trigonal Al6Te2Se3S [P3m1, trigonal] by TM => CBM effective mass 0.48 m_e
monoclinic Ag2CdSiS3Te [Cm, monoclinic], +2.4% biaxial strain in the (001) plane by vdW-DF-cx => CBM effective mass 0.14 m_e